Calculations on an O atom (neighbours Ga at 1.82 Å (which has 3 O), In at 2.19 Å (6 O), In at 2.24 Å (6 O), In at 2.56 Å (6 O); 2.87 Å from the defect) at an O vacancy (charge +1; the missing O was bonded to 2 In and 1 Ga; nearest metals Ga at 1.7 Å, In at 2.3 Å, In at 2.4 Å, In at 3.1 Å and Ga at 3.5 Å) in amorphous In-Ga oxide (In:Ga = 3:1) with LAK on r2SCAN geometries (remark: a learned potential made the glass; this form is never the stable one in HSE06) yield a N_s↑ − N_s↓ in the atom's PAW sphere of 0.004 electrons and a p-projected spin density integrated over the atomic PAW sphere of 0.070 electrons.
Calculations on an H atom (neighbours Zn at 1.86 Å (which has 3 O), In at 2.02 Å (5 O), In at 2.02 Å (2 O); nearest O at 2.70 and 2.71 Å) at an O vacancy holding one H (charge 0; as H on metal; the missing O was bonded to 2 In and 2 Zn; nearest metals In at 1.6 Å, In at 2.1 Å, Zn at 2.3 Å, Zn at 3.1 Å and Zn at 3.5 Å) in amorphous indium gallium zinc oxide with an atomic ratio of In:Ga:Zn = 5:1:6 with HSE06 on r2SCAN geometries (remark: a learned potential made the glass; it may ionize in a larger cell; this form is never the stable one in HSE06) yield a N_s↑ − N_s↓ in the atom's PAW sphere of 0.032 electrons.
Calculations on an O atom (neighbours Zn at 1.95 Å (which has 4 O), In at 2.08 Å (5 O), In at 2.08 Å (5 O); 3.44 Å from the defect) at an O vacancy with one H 3.2 Å away (charge 0; as H on metal; the missing O was bonded to 3 In and 1 Ga; the metals nearest to the vacant site are In at 1.9 Å, Zn at 2.1 Å, In at 2.3 Å, Ga at 3.0 Å and Ga at 3.5 Å) in amorphous InGaZnO4 of low density (5.53 g/cm³) with HSE06 on r2SCAN geometries (remark: a learned potential made the glass; this form is never the stable one in HSE06) yield a N_s↑ − N_s↓ in the atom's PAW sphere of 0.006 electrons and a p-projected spin density integrated over the atomic PAW sphere of 0.051 electrons.
Calculations on a Ga atom (neighbours O at 1.85, 1.85 and 2.03 Å; nearest metal In at 3.17 Å; 3.23 Å from the defect) with the most spin in its sphere at an O vacancy holding one H (charge 0; as H on metal; the missing O was bonded to 2 In and 2 Zn; nearest metals Zn at 1.8 Å, In at 2.1 Å, Zn at 2.5 Å, In at 2.5 Å and Zn at 3.7 Å) in amorphous indium gallium zinc oxide with an atomic ratio of In:Ga:Zn = 3:1:1 with LAK on r2SCAN geometries (remark: a learned potential made the glass; it may ionize in a larger cell; this form is never the stable one in HSE06) yield a N_s↑ − N_s↓ in the atom's PAW sphere of 0.191 electrons, a p-projected spin density integrated over the atomic PAW sphere of 0.125 electrons and a d spin density integrated over the atom's PAW sphere of -0.001 electrons.
Calculations on an In atom (neighbours O at 2.09, 2.14, 2.15, 2.25 and 2.33 Å; nearest metal Zn at 3.09 Å; 2.21 Å from the defect) at an O vacancy with one H 3.1 Å away (charge 0; as H on metal; the missing O was bonded to 3 In and 1 Zn; the metals nearest to the vacant site are In at 1.8 Å, In at 2.2 Å, In at 2.2 Å, In at 3.4 Å and In at 3.5 Å) in amorphous indium-zinc oxide (2:1 In:Zn) with LAK on r2SCAN geometries (remark: a learned potential made the glass; the structure isn't a minimum in HSE06; this form is never the stable one in HSE06) yield a N_s↑ − N_s↓ in the atom's PAW sphere of 0.005 electrons, a p-projected spin density integrated over the atomic PAW sphere of 0.004 electrons and a d spin density integrated over the atom's PAW sphere of 0.005 electrons.
With HSE06 on r2SCAN geometries, we obtain for an In atom (neighbours O at 2.13, 2.15, 2.16, 2.17, 2.18 and 2.42 Å; nearest metal Ga at 2.86 Å; 5.12 Å from the defect) at an O vacancy with one H 3.4 Å away (charge 0; as H on metal; the missing O was bonded to 1 Ga and 3 Zn; the metals nearest to the vacant site are Zn at 1.7 Å, Ga at 1.8 Å, Zn at 2.0 Å, In at 3.2 Å and Ga at 3.5 Å) in amorphous indium gallium zinc oxide with an atomic ratio of In:Ga:Zn = 3:2:1 (remark: a learned potential made the glass; this form is never the stable one in HSE06) a N_s↑ − N_s↓ in the atom's PAW sphere of 0.002 electrons, a p-projected spin density integrated over the atomic PAW sphere of 0.002 electrons and a d spin density integrated over the atom's PAW sphere of 0.002 electrons.
Calculations on an In atom (neighbours O at 2.10, 2.11, 2.14, 2.16, 2.31 and 2.37 Å; nearest metal In at 2.99 Å; 4.02 Å from the defect) at an O vacancy with one H 3.3 Å away (charge 0; as H on metal; the missing O was bonded to 2 In, 1 Ga and 1 Zn; the metals nearest to the vacant site are In at 1.9 Å, In at 2.0 Å, In at 2.6 Å, In at 2.8 Å and Ga at 3.4 Å) in amorphous indium gallium zinc oxide with an atomic ratio of In:Ga:Zn = 2:3:1 with LAK on r2SCAN geometries (remark: a learned potential made the glass; this form is never the stable one in HSE06) yield a N_s↑ − N_s↓ in the atom's PAW sphere of 0.002 electrons, a p-projected spin density integrated over the atomic PAW sphere of 0.000 electrons and a d spin density integrated over the atom's PAW sphere of 0.000 electrons.
With LAK on r2SCAN geometries, we obtain for a Ga atom (neighbours O at 1.84, 1.87 and 1.89 Å; nearest metal Zn at 2.57 Å; 2.09 Å from the defect) with the most spin in its sphere at an O vacancy (charge +1; the missing O was bonded to 2 Ga and 1 Zn; nearest metals Zn at 1.4 Å, Ga at 2.1 Å, Ga at 2.5 Å, Ga at 2.7 Å and Ga at 3.3 Å) in amorphous gallium-zinc oxide (1:2 Ga:Zn) (remark: a learned potential made the glass; this form is never the stable one in HSE06) a N_s↑ − N_s↓ in the atom's PAW sphere of 0.102 electrons, a p-projected spin density integrated over the atomic PAW sphere of 0.121 electrons and a d spin density integrated over the atom's PAW sphere of 0.004 electrons.
With HSE06 on r2SCAN geometries, we obtain for a Ga atom (neighbours O at 1.82, 1.84, 1.87 and 1.90 Å; nearest metal Zn at 2.77 Å; 4.67 Å from the defect) at an O vacancy holding one H (charge 0; as H on metal; the missing O was bonded to 1 Ga and 2 Zn; nearest metals Zn at 1.6 Å, Ga at 1.9 Å, Zn at 1.9 Å, Zn at 3.1 Å and Zn at 3.5 Å) in amorphous gallium-zinc oxide (1:5 Ga:Zn) (remark: a learned potential made the glass; it may ionize in a larger cell; this form is never the stable one in HSE06) a N_s↑ − N_s↓ in the atom's PAW sphere of 0.004 electrons, a p-projected spin density integrated over the atomic PAW sphere of 0.003 electrons and a d spin density integrated over the atom's PAW sphere of 0.001 electrons.
Calculations on an O atom (neighbours Ga at 1.80 Å (which has 3 O), Ga at 1.82 Å (4 O); 3.53 Å from the defect) at an O vacancy holding one H (charge 0; as H on metal; the missing O was bonded to 3 Ga; nearest metals Ga at 1.8 Å, Ga at 1.9 Å, Ga at 2.5 Å, Ga at 3.0 Å and Zn at 3.0 Å) in amorphous gallium-zinc oxide (5:1 Ga:Zn) with r2SCAN (remark: a learned potential made the glass; this form is never the stable one in HSE06) yield a N_s↑ − N_s↓ in the atom's PAW sphere of 0.005 electrons and a p-projected spin density integrated over the atomic PAW sphere of 0.147 electrons.
Calculations on an O atom (neighbours Zn at 1.90 Å (which has 3 O), Zn at 1.93 Å (3 O), Zn at 1.99 Å (4 O), Zn at 2.08 Å (4 O); H at 2.29 Å; 1.85 Å from the defect) at an O vacancy with one H 4.0 Å away (charge 0; as H on metal; the missing O was bonded to 1 Ga and 3 Zn; the metals nearest to the vacant site are Zn at 1.6 Å, Zn at 1.7 Å, Zn at 1.8 Å, Zn at 3.5 Å and Zn at 3.5 Å) in amorphous indium gallium zinc oxide with an atomic ratio of In:Ga:Zn = 1:3:6 with HSE06 on r2SCAN geometries (remark: a learned potential made the glass; this form is never the stable one in HSE06) yield a N_s↑ − N_s↓ in the atom's PAW sphere of 0.006 electrons and a p-projected spin density integrated over the atomic PAW sphere of 0.101 electrons.
With r2SCAN, we obtain for an H atom (neighbours Zn at 1.65 Å (which has 3 O), Ga at 1.77 Å (4 O); nearest O at 2.52 and 2.54 Å) at an O vacancy with one H 3.5 Å away (charge 0; as H on metal; the missing O was bonded to 1 Ga and 3 Zn; the metals nearest to the vacant site are Zn at 1.6 Å, Zn at 2.0 Å, Zn at 2.0 Å, Zn at 2.2 Å and Zn at 3.2 Å) in amorphous In-Ga-Zn oxide (In:Ga:Zn = 2:1:3) (remark: a learned potential made the glass; this form is never the stable one in HSE06) a N_s↑ − N_s↓ in the atom's PAW sphere of 0.001 electrons.
Calculations on an H atom (neighbours Ga at 1.67 Å (which has 3 O), Ga at 2.16 Å (3 O); nearest O at 2.35 and 2.43 Å) at an O vacancy with one H 2.2 Å away (charge 0; as H on metal; the missing O was bonded to 3 Ga; the metals nearest to the vacant site are Ga at 1.6 Å, Ga at 1.7 Å, Ga at 2.4 Å, Ga at 3.7 Å and Ga at 3.7 Å) in amorphous In-Ga-Zn oxide (In:Ga:Zn = 1:4:1) with HSE06 on r2SCAN geometries (remark: a learned potential made the glass; this form is never the stable one in HSE06) yield a N_s↑ − N_s↓ in the atom's PAW sphere of 0.154 electrons.
With r2SCAN, we obtain for an O atom (neighbours Ga at 1.89 Å (which has 4 O), Zn at 2.00 Å (4 O), In at 2.10 Å (5 O), Ga at 2.20 Å (3 O); 3.98 Å from the defect) at an O vacancy holding one H (charge 0; as H on metal; the missing O was bonded to 1 In, 1 Ga and 1 Zn; nearest metals In at 2.0 Å, Zn at 2.2 Å, Ga at 2.4 Å, Zn at 3.1 Å and Zn at 3.2 Å) in amorphous indium gallium zinc oxide with an atomic ratio of In:Ga:Zn = 1:1:2 (remark: a learned potential made the glass; it may ionize in a larger cell; this form is never the stable one in HSE06) a N_s↑ − N_s↓ in the atom's PAW sphere of 0.007 electrons and a p-projected spin density integrated over the atomic PAW sphere of 0.031 electrons.
With r2SCAN, we obtain for a Ga atom (neighbours O at 1.83, 1.84 and 1.85 Å; H at 1.66 Å; nearest metal Ga at 3.05 Å; 1.66 Å from the defect) at an O vacancy holding one H (charge 0; as H on metal; the missing O was bonded to 3 Ga; nearest metals Ga at 1.6 Å, Ga at 2.0 Å, Ga at 2.1 Å, Zn at 3.2 Å and Zn at 3.3 Å) in amorphous gallium-zinc oxide (1:1 Ga:Zn) (remark: a learned potential made the glass; it may ionize in a larger cell; this form is never the stable one in HSE06) a N_s↑ − N_s↓ in the atom's PAW sphere of 0.032 electrons, a p-projected spin density integrated over the atomic PAW sphere of 0.049 electrons and a d spin density integrated over the atom's PAW sphere of 0.011 electrons.
Calculations on a Ga atom (neighbours O at 1.85, 1.86 and 1.88 Å; nearest metal Ga at 3.09 Å; 1.72 Å from the defect) with the most spin in its sphere at an O vacancy with one H 2.2 Å away (charge 0; as H on metal; the missing O was bonded to 2 In and 1 Ga; the metals nearest to the vacant site are Ga at 1.7 Å, In at 2.0 Å, In at 2.4 Å, Ga at 3.4 Å and Zn at 3.5 Å) in amorphous indium gallium zinc oxide with an atomic ratio of In:Ga:Zn = 3:1:2 with LAK on r2SCAN geometries (remark: a learned potential made the glass; this form is never the stable one in HSE06) yield a N_s↑ − N_s↓ in the atom's PAW sphere of 0.121 electrons, a p-projected spin density integrated over the atomic PAW sphere of 0.111 electrons and a d spin density integrated over the atom's PAW sphere of 0.002 electrons.